First-principles data

Within GGA-PBEsol, Zn3Rh2La in P6/mmm, #191 is found to have an energy of formation of -0.51 eV per atom. Within HSE, PbLi2GeSeS3 in Cm, #8 is found to have an energy of formation of -0.88 eV per atom.